Computed values

1. SiCl4 adsorbed on Si-terminated CoSi2(111) precovered with 3.4 (EtCp) per nm², 1.49 nm² cell: rev-vdW-DF2 (remark: the layer has a lower arrangement that the search missed) Cl–Si bond length in the adsorbate 2.04 Å